CaMnAl$_4$ [Pmma]
functional: r2SCAN
ρλ product along the least favorable axis: 24.3 ×10⁻¹⁶ Ω m²
spin polarization of the current: 17 %

SrLaCuSi$_3$ [Fmmm]
functional: r2SCAN
ρλ product along the least favorable axis: 47.1 ×10⁻¹⁶ Ω m²

Cu4In [Imma]
functional: r2SCAN
ρλ product along the least favorable axis: 11.2 ×10⁻¹⁶ Ω m²

Ti$_2$TaCo$_3$ [P4/mmm]
functional: r2SCAN
ρλ product along the least favorable axis: 14.5 ×10⁻¹⁶ Ω m²
spin polarization of the current: 38 %

Sc$_2$FeCoGa$_4$ [Pm]
functional: r2SCAN
ρλ product along the least favorable axis: 79.0 ×10⁻¹⁶ Ω m²

Y$_3$Zn$_2$Ga [P4/mmm]
functional: r2SCAN
ρλ product along the least favorable axis: 19.5 ×10⁻¹⁶ Ω m²

Y$_4$COS$_2$ [P2/m]
functional: r2SCAN
ρλ product along the least favorable axis: 21.4 ×10⁻¹⁶ Ω m²

Sc$_2$ZnC [P6$_3$/mmc]
functional: r2SCAN
ρλ product along the least favorable axis: 113 ×10⁻¹⁶ Ω m²